DFT results

Sc diffusion in bulk fcc Rh / PBEsol (remark: the same calculation in r2SCAN missed its lab check) / E_m of the substitutional Sc–Rh vacancy pair: 1.93 eV